Calculations on one added water molecule (whole or as two hydroxyls) in amorphous In-Zn oxide (In:Zn = 1:5) (at a site beside a void where it rests at charge 0 as two hydroxyls, with O bonded to Zn at 1.97 Å, Zn at 2.07 Å, Zn at 2.10 Å, and O bonded to Zn at 1.94 Å, Zn at 2.01 Å, In at 2.21 Å) with r²SCAN (remark: a learned potential made the glass; not checked against measurements, and a related check on crystals missed; one site in one model) yield an energy as two hydroxyls less that as the whole molecule of -0.95 eV.
With r²SCAN+rVV10 on rev-vdW-DF2 geometries, we obtain for an ordered monolayer of the phosphonic acid C11H25O4P (R-PO(OH)2 → RPO3H* + H*, R = 11-hydroxyundecyl, H* on a surface anion) on unmodified HfO₂(001) in the monoclinic phase (3.79 molecules/nm², 1 per cell) (remark: this kind of calculation missed its lab check; such changes were mostly too negative; includes a rearrangement of the surface) a change in work function on coating (the step in the vacuum level, with no band bending) of -1.52 eV.
Calculations on an O atom (bonded to 1 In, 1 Ga and 1 Zn; 2.89 Å from the defect) at interstitial H (charge -1; as H on metal; nearest metals Ga at 1.6 Å, Ga at 1.8 Å, Ga at 2.6 Å, Zn at 2.7 Å and Zn at 3.4 Å) in amorphous InGaZnO4 of low density (5.24 g/cm³) with r²SCAN (remark: such values missed their lab check; a learned potential made the glass; usually not the lowest form at this charge) yield a quadrupole coupling C_Q of ¹⁷O of 5.37 MHz and a field-gradient asymmetry η of 0.26.
With optB86b-vdW, we obtain for an antiparallel-stacked PtS₂ bilayer (interlayer sliding, AbC AcB → AbC BaC) (at 8 GPa vertical pressure, sites listed from the bottom up, capitals for anions) (remark: not checked against measurements) a lattice constant (fixed at the lone layer's) of 3.544 Å, a change in the electrostatic potential step (vacuum above minus below) of -361.2 mV, a switchable 2D polarization (half the magnitude of the change in the vertical dipole per area) of 1.599 pC/m, a 2D elastic constant C11 of one layer of 86.7 N/m and a 2D elastic constant C12 of one layer of 24.2 N/m.
With r²SCAN+rVV10, we obtain for the reaction O-Zr(NMe2)3* + NH3 → O-Zr(NH2)(NMe2)2* + HNMe2 (co-reactant's ligand exchange; following O-H* + Zr(NMe2)4 → O-Zr(NMe2)3* + HNMe2; the grafted Zr is bonded to one O and one OH of the surface) on silanol-terminated SiO₂(101) in the α-cristobalite structure, αOH = 4.9 OH/nm² (single silanols only) (1.63 nm² supercell) a Bader charge of the reacting Zr atom at the transition state of 2.54 e and a Bader charge of the reacting H atom at the transition state of 0.47 e.
Calculations on CuI adsorbed on Al-terminated θ-CuAl2(001) with r²SCAN+rVV10//rev-vdW-DF2 (remark: the same calculation in rev-vdW-DF2 missed its lab check on binding energies) yield a harmonic free energy of adsorption at 10 Pa (200 °C) of -2.30 eV, a harmonic free energy of adsorption at 10 Pa (300 °C) of -2.05 eV and a harmonic free energy of adsorption at 10 Pa (400 °C) of -1.81 eV.
With r²SCAN+rVV10, we obtain for a free-standing (100) film of 2 cation layers cut from rutile (P42/mnm) GeO2 (bare) (remark: not checked against measurements; the film left that phase as it relaxed, and what it became depends on the search; the k-mesh can miss a band edge) an ionisation energy (mean of both faces) of 8.25 eV, an electron affinity (mean of both faces) of 4.44 eV and a computed band gap (counting any surface states) of 3.82 eV.
With r²SCAN, we obtain for Sn at the bcc Mo Σ5 (210)[001] symmetric tilt GB (most stable site, solute coverage of 1 atom per 0.89 nm²) a shortest Sn-Mo distance from the solute of 2.88 Å, a Bader charge of the Sn solute of -0.24 e and a Voronoi volume of the Sn solute of 19.3 Å³.